Simulation summary

amorphous InGaZnO4 with 6.9 OH/nm², band of the bend of CH bonded to two C and O (mixed with the umbrella of CH3 bonded to C; 2 modes per cell) at the reacting site after the step O-AlMe(OiPr)* + H2O → O-Al(OH)(OiPr)* + CH4 (earlier: AlMe2(OiPr) monomer binds at O-H and loses Me as CH4), 1.2 nm² surface cell; GGA-PBEsol (remark: not checked against measurements; one small patch, and a learned potential made the glass; the product may have lower forms); infrared intensity (per cell, field normal to the surface): 0.5 km/mol
bare Ir(111), band of the bend of IrH bonded to 9 Ir (the higher in wavenumber of 2 such; one mode per cell) at the reacting site after the step H2 → H* + H* (H2 dissociates at a bond to H), 1.0 nm² cell; GGA-PBEsol (remark: not checked against measurements; the product may have lower forms); infrared intensity (per cell, field normal to the surface): 0.0 km/mol
pristine Ru(0001) slab, band of the C-H stretch of CH3 bonded to N (the 3rd highest in wavenumber of 4 such; 3 modes per cell) at the reacting site after the step Ti(NMe2)4 → Ti(NMe2)3* + NMe2*, 1.0 nm² surface cell; rev-vdW-DF2 (remark: not checked against measurements; the product may have lower forms); infrared intensity (per cell, field normal to the surface): 0.1 km/mol
adsorbate-free α-Al2O3(0001), band of the umbrella of CH3 bonded to Si (2 modes per cell) at the reacting site after the step SiMe2(NMe2)2 → SiMe2(NMe2)* + NMe2*, 1.4 nm² surface cell; r²SCAN+rVV10 (remark: not checked against measurements; other bonds also changed, which the equation doesn't show; the product may have lower forms); infrared intensity (per cell, field normal to the surface): 13 km/mol